formula; system; functional; remark; result
M-phase (P21/c) ZrO2 (-111) film with 6 layers of metal ions and vacuum on both sides; bare, doped with 1 Nb for Zr and 1 N for O per 44 Å² cell, dopants in the middle layers; LDA on r2SCAN+rVV10 geometries; not checked against measurements; "solution energy of Nb taking up monoclinic NbON and giving off monoclinic ZrO2 0.599 eV per Nb; abs. change in face-to-face E_vac offset (doped vs. undoped) 0.04 eV"
a free-standing (100) film of 6 cation layers cut from polar orthorhombic (Pca21) HfO2; polar axis c, 1×2 cell, bare, doped with 1 Nb for Hf and 1 N for O per 51 Å² cell, dopants in the second cation layer; r2SCAN on r2SCAN+rVV10 geometries; "not checked against measurements; the doped film is only metastable"; "solution energy of Nb taking up monoclinic NbON and giving off monoclinic HfO2 0.332 eV per Nb; dopant-induced shift in the vacuum-level step ΔE_vac (dopant side minus far side) -0.16 eV"